DFT-PBEsol run on (10-15)[1-210] symmetric tilt grain boundary in hcp Ru (remark: not checked against measurements) finished: work of separation per unit area = 4.94 J m-2